- the gas-phase reaction GaMe2(NHtBu) → GaMe2(NH2) + Me2C=CH2: CCSD(T)//PBE0-D3(BJ) (remark: not checked against measurements) ΔH^‡(298 K), single step 296.4 kJ mol⁻¹